First-principles data

transition-state theory on ωB97M-V//r2SCAN+rVV10 gives the reaction O-H* + HfCpCl3 → O-HfCl3* + CpH (HfCpCl3 = trichloro(cyclopentadienyl)hafnium) at a full inhibitor layer of (dimethylamino)trimethylsilane (bound by SiMe3(NMe2) + H* → SiC3H9* + C2H7N; 2.8 per nm²), less one molecule per cell, on amorphous SiO₂ film surface with an areal OH density of 4.1/nm² (1.45 nm² cell, gas at 10 Pa) (remark: not checked against measurements; one patch of a glass that a learned potential made; the slab has a lower form; with estimated vibrations) a log10 of the net rate per site in s⁻¹, ignoring competing reactions (150 °C) of -12.1, a log10 of the net rate per site in s⁻¹, ignoring competing reactions (250 °C) of -10.2 and a log10 of the net rate per site in s⁻¹, ignoring competing reactions (350 °C) of -9.0. transition-state theory on rev-vdW-DF2//r2SCAN+rVV10 predicts that the reaction [C6H17N2Si]* + Ru(C6H6)(chd) → [C6H17N2Si]Ru(C6H6)* + chd (Ru(C6H6)(chd) = (benzene)(1,3-cyclohexadiene)ruthenium) at a full inhibitor layer of bis(dimethylamino)dimethylsilane (bound by SiMe2(NMe2)2 → SiC6H17N2* + ½ H2; 1.9 per nm²) on bare Ru(0001) (1.57 nm² cell, gas at 10 Pa) (remark: not checked against measurements; from a constrained structure, not a true saddle; the true top may be higher; with estimated vibrations) has a log10 of the net rate per site in s⁻¹, ignoring competing reactions (150 °C) of -27.9, a log10 of the net rate per site in s⁻¹, ignoring competing reactions (250 °C) of -22.8 and a log10 of the net rate per site in s⁻¹, ignoring competing reactions (350 °C) of -19.3. transition-state theory on optB88-vdW//r2SCAN+rVV10 gives the reaction HfCl4 → HfCl3* + Cl* at a full inhibitor layer of 3-hexyne (bound by hexyne → C6H9* + ½ H2; 3.4 per nm²) on bare W(110) surface (1.48 nm² cell, gas at 10 Pa) (remark: not checked against measurements; the product can fall back, so it assumes a further step that takes 1 s; the top may be a constrained point on the way into the layer; with estimated vibrations) a log10 of the net rate per site in s⁻¹, ignoring competing reactions (150 °C) of -24.6, a log10 of the net rate per site in s⁻¹, ignoring competing reactions (250 °C) of -22.6 and a log10 of the net rate per site in s⁻¹, ignoring competing reactions (350 °C) of -21.2. transition-state theory on r2SCAN+rVV10 gives the reaction [C6H4N3]* + HfCl4 → Cl* + [C6H4N3]HfCl3 at a full inhibitor layer of benzotriazole (bound by benzotriazole + NH2* → C6H4N3* + NH3; 3.4 per nm²) on amorphous Si₃N₄, surface groups: 4.3 NH₂/nm² + 4.3 NH/nm² (1.16 nm² cell, gas at 10 Pa) (remark: not checked against measurements; its edge-sharing tetrahedra may be unusually reactive; one patch of a glass that a learned potential made; the slab has a lower form; with estimated vibrations) a log10 of the net rate per site in s⁻¹, ignoring competing reactions (150 °C) of -16.9, a log10 of the net rate per site in s⁻¹, ignoring competing reactions (250 °C) of -14.0 and a log10 of the net rate per site in s⁻¹, ignoring competing reactions (350 °C) of -12.0. transition-state theory on optB88-vdW//r2SCAN+rVV10 gives the reaction HfCl4 → HfCl3* + Cl* at a full inhibitor layer of aniline (bound by aniline + OH* → C6H6N* + H2O; 4.2 per nm²) on amorphous HfO₂ film surface with an areal OH density of 6.7/nm² (1.19 nm² cell, gas at 10 Pa) (remark: not checked against measurements; an unconfirmed saddle; one patch of a glass that a learned potential made; other bonds change too; the product can fall back, so it assumes a further step that takes 1 s; with estimated vibrations) a log10 of the net rate per site in s⁻¹, ignoring competing reactions (150 °C) of -25.2, a log10 of the net rate per site in s⁻¹, ignoring competing reactions (250 °C) of -23.0 and a log10 of the net rate per site in s⁻¹, ignoring competing reactions (350 °C) of -21.5. transition-state theory on HSE06-D3(BJ)//r2SCAN+rVV10 gives the reaction C2H5O* + H2O → EtOH + OH* at a full inhibitor layer of ethanol (bound by EtOH + OH* → C2H5O* + H2O; 5.4 per nm²) on amorphous Al₂O₃ film surface with an areal OH density of 7.2/nm² (1.11 nm² cell, gas at 10 Pa) (remark: r2SCAN+rVV10 missed its lab check on layers' densities and losses; one patch of a glass that a learned potential made; the loss may only thin the layer; the reference surface relaxed to a lower form; the slab has a lower form) a log10 of the net rate per site in s⁻¹, ignoring competing reactions (150 °C) of -0.6, a log10 of the net rate per site in s⁻¹, ignoring competing reactions (250 °C) of -0.3, a log10 of the net rate per site in s⁻¹, ignoring competing reactions (350 °C) of -0.1 and a log10 of the net rate per site in s⁻¹, ignoring competing reactions (450 °C) of 0.0.